Calculations on AB-type thermal ALD of Ru on Ru(0001) (A = Ru(1,3-butadiene)(PhEt), B = O2) (doses: 10 Pa for 2 s then 100 Pa for 10 s, with 5 s purges, PhEt: ethylbenzene) with a mean-field microkinetic model on RPBE//rev-vdW-DF2 (worse than guessing on published processes) (remark: this model missed its lab check; the precursor already loosens a ligand as it lands; the model has no sink for the precursor's carbon, so any that stays limits growth) yield a lowest temperature of the ALD window (scanned from 50 to 400 °C) of 200 °C.
Calculations on thermal ALD of Rh on Rh(111) from RhH(CO)4, then H2 (doses: 10 Pa for 2 s then 100 Pa for 10 s, with 5 s purges) with a mean-field microkinetic model on rev-vdW-DF2 (worse than guessing on published processes) (remark: this model missed its lab check; the model has no sink for the precursor's carbon, so any that stays limits growth; the precursor may go on decomposing, so the real window may end far lower) yield a lowest temperature of the ALD window (scanned from 50 to 400 °C) of 50 °C.
Calculations on thermal ALD of Ir on Ir(111) from Ir(CH2CHCHCH2)Cp, then HI, then H2 (doses: 10 Pa for 2 s then 100 Pa for 10 s then 100 Pa for 10 s, with 5 s purges) with a mean-field microkinetic model on r²SCAN+rVV10//rev-vdW-DF2 (worse than guessing on published processes) (remark: this model missed its lab check; the model has no sink for the precursor's carbon, so any that stays limits growth) yield a lowest temperature of the ALD window (scanned from 50 to 400 °C) of 250 °C.